First-principles data

* silylation channel of the gas-phase TaBr5 + Si2H6 reaction leading to Ta(SiH3)Br4 + SiH3Br: ωB97X-D3(BJ) Ta-Si distance (new bond, first product) 2.60 Å, Mayer's bond order for the new tantalum-silicon bond in the first-listed product 0.97, Hirshfeld charge q(Ta) in the first product 0.41 e, r_Si–Br (new bond in product 2) 2.21 Å, Mayer's bond order for the new silicon-bromine bond in the second-listed product 1.13, Hirshfeld (stockholder) charge on the second product's Si atom 0.31 e